Simulation summary

Within r2SCAN+U+rVV10, Br6 Ni1 Sn1 (P-31c) is found to have a density-of-states mass of conduction electrons of 1.3 m_e, an effective density of states at the conduction band edge at 300 K of 3.9e+19 per cm³, an energy distance to the next-lowest conduction band with the same spin orientation of 0.04 eV, an effective mass (holes) of 3.6 m_e, a hole density-of-states effective mass of 10 m_e and an effective DOS N_v (T = 300 K) of 8.4e+20 per cm³.